{"compound": "Na2FeAlMo2O10", "space_group": "#187", "method": "r²SCAN+U", "bulk modulus [GPa]": 73}
{"compound": "Zr6RuO", "space_group": "#2", "method": "r2SCAN", "bulk modulus [GPa]": 129}
{"compound": "MoTeSe", "space_group": "Cm", "method": "r²SCAN+rVV10", "bulk modulus [GPa]": 43}
{"compound": "CoRh2", "space_group": "Pnma", "method": "r2SCAN", "bulk modulus [GPa]": 239}
{"compound": "FeRu2", "space_group": "Cmcm", "method": "r2SCAN", "bulk modulus [GPa]": 254}
{"compound": "TiMoO4F2", "space_group": "#7", "method": "r²SCAN+rVV10", "bulk modulus [GPa]": 38}
{"compound": "PbNi2HfO6", "space_group": "#146", "method": "r²SCAN+U", "bulk modulus [GPa]": 172}
{"compound": "Ag2TaXeF11", "space_group": "P1", "method": "r²SCAN+rVV10", "bulk modulus [GPa]": 17}
{"compound": "Ca3YTe4", "space_group": "#12", "method": "r2SCAN", "bulk modulus [GPa]": 46}
{"compound": "Cd4AsPBr2", "space_group": "#121", "method": "r²SCAN+rVV10", "bulk modulus [GPa]": 40}
{"compound": "orthorhombic La2Ti2O7", "space_group": "#36", "method": "r2SCAN", "bulk modulus [GPa]": 141}
{"compound": "Ca4RuO6", "space_group": "#167", "method": "r2SCAN", "bulk modulus [GPa]": 119}
{"compound": "NaAgPdSe2", "space_group": "Cmc21", "method": "r²SCAN+rVV10", "bulk modulus [GPa]": 55}
{"compound": "Ni5Si", "space_group": "#65", "method": "r2SCAN", "bulk modulus [GPa]": 228}
{"compound": "Sr4Y4Mn2Fe3Zr3O24", "space_group": "Cc", "method": "r2SCAN", "bulk modulus [GPa]": 170}
{"compound": "Ba2Ag(PO4)2", "space_group": "#14", "method": "r2SCAN", "bulk modulus [GPa]": 46}
{"compound": "Bi2Sn3Te2S4", "space_group": "#166", "method": "r²SCAN+rVV10", "bulk modulus [GPa]": 40}
{"compound": "LiAlMo4O8", "space_group": "#186", "method": "r²SCAN+U", "bulk modulus [GPa]": 179}
{"compound": "Y2Ga3", "space_group": "#71", "method": "r2SCAN", "bulk modulus [GPa]": 74}
{"compound": "TiFeCoGe", "space_group": "#216", "method": "r2SCAN", "bulk modulus [GPa]": 183}
{"compound": "Al2Mo4O9", "space_group": "P-3c1", "method": "r²SCAN+U", "bulk modulus [GPa]": 212}
{"compound": "MgMo2O7", "space_group": "P21/c", "method": "r²SCAN+rVV10", "bulk modulus [GPa]": 19}
{"compound": "TiFeAl", "space_group": "Imma", "method": "r2SCAN", "bulk modulus [GPa]": 130}
{"compound": "MgScNH2", "space_group": "#156", "method": "r2SCAN", "bulk modulus [GPa]": 112}